Simulation summary

rev-vdW-DF2//r2SCAN+rVV10 gives the reaction Hf(OtBu)4 → Hf(OtBu)3* + OtBu* (Hf(OtBu)4 = tetrakis(tert-butoxo)hafnium) at a full inhibitor layer of butylphosphonic acid (bound by BuPO3H2 → PC4H10O3* + ½ H2; 5.7 per nm²), less one molecule per cell, on bare ruthenium(0001) (1.57 nm² cell) (remark: not checked against measurements; a surface atom is drawn up, over an unknown barrier; from a constrained structure, not a true saddle; the reference layer relaxed to a lower form) a transition-state energy (relative to the separated reactants) of 7.53 eV, an activation barrier (from the adsorbed state) of 8.29 eV and a shift of the transition-state energy by the inhibitor (inhibited less uninhibited surface, each at its best site) of 9.19 eV.

r2SCAN+rVV10 predicts that the reaction Si-O + H2S → Si-SH + H-O of one molecule with one Si-O bond in SiO2 (amorphous) (at one 1.64 Å bond picked for a low transition state, with the attacked Si bonded to 4 O, and the leaving O to 2 Si at an angle of 128° to the bond, at the transition state) (remark: a learned potential made the glass) has an imaginary wavenumber with the rest of the glass held still of 361 cm-1, a distance from the attacked Si to the leaving O of 1.86 Å, a distance from the attacked Si to the molecule's S of 2.47 Å, a distance from the molecule's S to the transferred H of 1.72 Å and a distance from the leaving O to the transferred H of 1.13 Å.